{"formula": "MgTe3Zn2", "sg": "Cmc2_1", "xc": "DFT (r2SCAN)", "compression modulus [GPa]": 45}
{"formula": "Er2SI2", "sg": "R-3m", "xc": "rev-vdW-DF2", "enthalpy of formation [eV atom⁻¹]": -1.65}
{"formula": "GaNiSn", "sg": "F-43m", "case": "(100) surface plane, no spin", "xc": "DFT (r2SCAN)", "surface energy σ [J m-2]": 1.27}
{"formula": "Cl5K2Tb", "sg": "Pnma", "case": "(011) surface plane", "xc": "DFT (r2SCAN)", "surface energy σ [J m-2]": 0.19}
{"formula": "Fe16Si7Ta6", "sg": "Fm-3m", "xc": "DFT (PBEsol)", "modulus of rigidity [GPa]": 158, "Young's modulus of elasticity [GPa]": 398}
{"formula": "Pd3S4Y", "sg": "Pm-3n", "case": "(111) surface plane", "xc": "DFT (r2SCAN)", "surface energy σ [J m-2]": 0.84}
{"formula": "N2TiV", "sg": "R-3m", "xc": "DFT (PBEsol)", "enthalpy of formation [eV atom⁻¹]": -1.55}
{"formula": "TlSc4N3", "sg": "P63/mmc", "case": "(0001) surface", "xc": "DFT (r2SCAN)", "surface energy σ [J m-2]": 1.74}
{"formula": "CdS3Zn2", "sg": "Cc", "case": "(22-1) surface plane", "xc": "DFT (r2SCAN)", "remark": "may be polar", "surface energy σ [J m-2]": 0.68}
{"formula": "Cl6MgRb4", "sg": "R-3c", "xc": "hybrid DFT (HSE06)", "calculated E_gap [eV]": 6.24}
{"formula": "In4K14O13", "sg": "P2_1/c", "xc": "r²SCAN+rVV10", "modulus of rigidity [GPa]": 17, "Young's modulus of elasticity [GPa]": 44}
{"formula": "BaCaO6Ti2", "sg": "Amm2", "xc": "Meep, on r²SCAN with the gap of HSE06", "flat-lens zone efficiency η under 633 nm illumination [%]": 33.6}